Computed values

## Rb2AuH5 in I4mm, +3.6% biaxial strain in the (001) plane, other dimensions held
PET-MAD-S 1.6+D3(BJ) (machine-learned potential) results
strain energy per atom: 4.337 meV per atom
avg. in-plane stress (+ = tension): 1.008 GPa

## Hf2PbGeO8 in Cmmm, #65
PET-MAD-S 1.6 (machine-learned potential) results
bulk modulus: 206 GPa

## Rh5Zn in P4/mmm, #123
PET-OMat-S (machine-learned potential) results
atomic volume: 14.0 Å^3/atom

## CaMgAsCl in R-3m, at 6 GPa
HSE06+D3 results
calculated bandgap energy: 2.64 eV

## Pd2CuSn4 in R-3m, #166, pressure: 1 GPa
PBEsol results
atomic volume: 20.2 Å^3/atom

## ω-Nb in P6/mmm
LDA results
density of states N(E) averaged over approximately EF ± 0.4 eV: 0.957 states/eV per atom

## TiAuZnAl in Pmmm, #47
RPA@r²SCAN results
E_form: -0.37 eV per atom

## SrPbP in P4/nmm, #129
HSE12s results
calculated bandgap energy: 0.00 eV